First-principles data

Crystal & Space group & Theory & Position of the reflectivity dip [nm] & dip reflectance [%] \\
\hline
YAg2SnS4 & No. 10 & r2SCAN & 490 & 23 \\